Q: What does r2SCAN meta-GGA give for the (100) surface of La4Ge3 (I-43d) (ending in half a plane of Ge over 2 La)?
A: The electron work function is 1.99 eV.

Task: estimate the r2SCAN meta-GGA result for the (111) face of CsCl-type RuV (V-terminated, with Ru beneath).
Answer: electron work function 3.93 eV

Task: estimate the r2SCAN meta-GGA result for the (100) surface of TmRh3B (Pm-3m) (ending in Rh2B over TmRh).
Answer: electron work function 5.32 eV

Task: estimate the r2SCAN meta-GGA result for the (001) face of La3O2Sn (#139) (LaSn-terminated, with O beneath).
Answer: electron work function 3.05 eV

Q: What does r²SCAN+rVV10 give for the (0001) surface of Sb2S (P-3m1) (ending in Sb over Sb and S)?
A: The electron work function is 4.73 eV.

Task: estimate the r2SCAN meta-GGA result for the (001) face of Au3Y (#59) (terminated by 2 Au, with YAu beneath).
Answer: electron work function 4.29 eV

Task: estimate the r2SCAN meta-GGA result for the (100) face of NdNi2Sn2 (#129) (NdNi2Sn2-terminated, with NdNi2Sn2 beneath).
Answer: electron work function 4.16 eV

Task: estimate the r2SCAN meta-GGA result for the (101) face of ThCr2Si2-type Pd2Sb2Sr (#139) (Sr-terminated, with Pd beneath).
Answer: electron work function 2.10 eV

Q: What does r2SCAN meta-GGA give for the (01-12) face of Fe6Ge4Li (#166) (terminated by a half-occupied layer of Li, with Fe beneath)?
A: The electron work function is 4.16 eV.

Q: What does r2SCAN meta-GGA give for the (0001) surface of LaNiCuAl (R3m) (ending in La over Cu)?
A: The electron work function is 2.61 eV.

Task: estimate the r2SCAN meta-GGA result for the (001) face of Al2Y3Zn (#123) (Y-terminated, with Al, Y and Al beneath).
Answer: electron work function 3.48 eV

Task: estimate the r2SCAN meta-GGA result for the (10-11) face of Al9Fe3Si (#194) (Al-terminated, with 2 Al beneath).
Answer: electron work function 4.38 eV

Task: estimate the r2SCAN meta-GGA result for the (001) face of Ga2LaNiPt (#129) (terminated by a half-occupied layer of La, with Pt beneath).
Answer: electron work function 2.42 eV

Task: estimate the r2SCAN meta-GGA result for the (001) surface of TiRhSi (Pnma) (ending in Rh over Si).
Answer: electron work function 4.41 eV

Q: What does r2SCAN meta-GGA give for the (010) surface of LaRu2RhB2 (Cmmm) (ending in LaRh over B)?
A: The electron work function is 3.64 eV.

Task: estimate the r2SCAN meta-GGA result for the (001) surface of LaRhGe2 (Cmcm) (ending in LaRhGe2 over LaRhGe2).
Answer: electron work function 3.86 eV

Q: What does r²SCAN+rVV10 give for the (0001) face of SSe3Ta2 (#187) (Se-terminated, with Ta, Se, Se, Ta, Se and S beneath)?
A: The electron work function is 5.50 eV.

Q: What does r2SCAN meta-GGA give for the (111) surface of EuHg (Pm-3m) (ending in Hg over Eu)?
A: The electron work function is 3.21 eV.

Q: What does r2SCAN meta-GGA give for the (100) face of Hg2Sr3 (#127) (terminated by a half-occupied layer of Sr, with Hg beneath)?
A: The electron work function is 2.62 eV.

Q: What does r2SCAN meta-GGA give for the (110) face of cubic perovskite BaBiO3 (terminated by a half-occupied layer of O, with BaBiO beneath)?
A: The electron work function is 4.57 eV.

Q: What does r2SCAN meta-GGA give for the (100) face of GeLaMg (#129) (terminated by a half-occupied layer of GeLaMg, with GeLaMg beneath)?
A: The electron work function is 2.78 eV.

Q: What does r2SCAN meta-GGA give for the (100) face of CoDyIn5 (#123) (terminated by 3 In, with DyCoIn2 beneath)?
A: The electron work function is 4.41 eV.

Q: What does r²SCAN+rVV10 give for the (101) face of AgCuPSe4 (#82) (Se-terminated, with Cu beneath)?
A: The electron work function is 5.58 eV.

Q: What does r2SCAN meta-GGA give for the (0001) face of NiAs-type SeTi (terminated by a half-occupied layer of Se, with Ti beneath)?
A: The electron work function is 4.70 eV.